First-principles data

free pair of neutral barium and lanthanum atoms, lowest-lying state found, central collision (b = 0), energy in the centre-of-mass frame / scalar-relativistic LDA (remark: not checked against measurements) / r_min(E = 1000 eV) 0.747 Å / r_min(E = 3000 eV) 0.537 Å
free pair of neutral magnesium and rhenium atoms, lowest-lying state found, central collision (b = 0), energy in the centre-of-mass frame / scalar-relativistic LDA (remark: not checked against measurements) / r_min(E = 300 eV) 0.766 Å / r_min(E = 1000 eV) 0.542 Å / r_min(E = 3000 eV) 0.375 Å
isolated system of two neutral ruthenium atoms, lowest-lying state found, central collision (b = 0), energy in the centre-of-mass frame / scalar-relativistic LDA (remark: not checked against measurements) / r_min(E = 1000 eV) 0.685 Å / r_min(E = 3000 eV) 0.4868 Å
free pair of neutral argon and lutetium atoms, lowest-lying state found, central collision (b = 0), energy in the centre-of-mass frame / scalar-relativistic Hartree-Fock (remark: not checked against measurements) / r_min(E = 1 eV) 2.568 Å / r_min(E = 3 eV) 2.125 Å / r_min(E = 10 eV) 1.758 Å / r_min(E = 30 eV) 1.439 Å / r_min(E = 100 eV) 1.094 Å / r_min(E = 300 eV) 0.831 Å